Calculated properties

PET-MAD-S 1.6 (machine-learned potential) predicts that Rh2PtCu3 in Amm2 has a volume of 13.0 Å³ per atom.